crystal	case	method	remark	result
reaction of the H$_2$F$_3$⁻ anion with Si(OH)$_2$F–OSi(OH)$_3$ (model compound for SiO$_2$) that cleaves the Si–O linkage in water	3 additional explicit H₂O, etchant at 1 mol L⁻¹, associative reaction path	LC-ωPBE-D3(BJ)/SMD//B3LYP-D4	this method missed its lab check	Gibbs free energy change from the separated reactants to the product complex at 25 °C -1.9 kJ/mol
amorphous-phase Sc$_2$O$_3$	one H2O molecule, static, min.-energy site, 1 cell, d(center–nearest atom) = 2.03 Å in pristine glass, min. contact d(H···O) = 1.34 Å	r2SCAN+rVV10	a learned potential made the glass; bonds of the glass change; for the intact gas, which may also react with the glass	7th highest harmonic eigenfrequency of the guest with the glass immobilised 580 cm⁻¹; 8th highest harmonic eigenfrequency of the guest with the glass immobilised 360 cm⁻¹; 9th highest harmonic eigenfrequency of the guest with the glass immobilised 330 cm⁻¹